compound; space group; case; method; result; experiment
VF2Cl2; P2/c, #13; 3 GPa; optB88-vdW+SOC; "mean density of states in a window of roughly ±0.2 eV centred on EF 0.658 states/eV per atom; highest spin moment of any atom 1.023 Bohr magnetons; largest single-atom μ_orb (magnitude) 0.054 Bohr magnetons"; -
CV2; P-3m1, #164; uniaxially strained by -1.2% along [11-20]; HISS; calculated band-gap energy 0.00 eV; unstrained VC0.5 (alloy, orthorhombic, Pbcn): band gap = 0 eV (a metal, no gap)